{"formula": "P42/nmc tetragonal HfO2 containing 9.38% lanthanum and 9.38% phosphorus on the metal sites", "case": "σ = 0, single SQS configuration, Hf26La3P3O64", "xc": "r2SCAN+rVV10", "remark": "the tetragonal cell is distorted, and is tetragonal only on average", "mean La bond length [Å]": 2.419}